DFT results

Compound & Case & Method & Remark & Result \\
\hline
ligand exchange reaction [Ru(NH3)(H2O)5]²⁺ + NH3 → [Ru(NH3)2(H2O)4]²⁺ + H2O in water & - & ωB97M-V/C-PCM//B3LYP-D4 with no outer waters & the same calculation in ωB97M-V/SMD missed its lab check & log stability constant (log₁₀ K) at 25 °C 8.7 \\
RuF2 + H → RuF + HF reaction with all species adsorbed on Ru(0001) & - & harmonic transition-state theory on r²SCAN+rVV10//rev-vdW-DF2 & the same calculation in rev-vdW-DF2 missed its lab check on barriers; a lower path, on which other bonds change too, may exist; a lower minimum than the products' lies just after the saddle & log10 of the reverse rate coefficient in s⁻¹ per surface site at 300 °C, for unit coverages of the reacting species 6.6 \\
acetone adsorbed on bare NiAl(110) & molecularly adsorbed at 1.08 per nm² & r²SCAN+rVV10 & - & d_min(C_ads-Ni_surf) 1.96 Å; d_min(O_ads-Al_surf) 1.92 Å; maximum adsorption-induced C–O bond length change 0.270 Å \\
amorphous SiO2 surface with 1.4 free OH/nm² & etch step (*O)3Si(OH) + HF(g) → (*O)3SiF + H2O(g) (HF replacing OH), surface Si with pre-reaction bonds to O of 1.62, 1.64, 1.64 and 1.66 Å, of which the 1.62 Å one breaks, lateral cell area 1.45 nm² & HSE06-D3(BJ)//r²SCAN+rVV10 & not checked against measurements; one patch of a glass that a learned potential made; one site of one small amorphous model; other bonds change too; the surface is metastable, as it has a lower form & energy of reaction for infinitely separated reactants and products -0.38 eV; E(adsorbed products) − E(separated reactants) -0.68 eV; desorption energy E_des of the volatile product 0.30 eV \\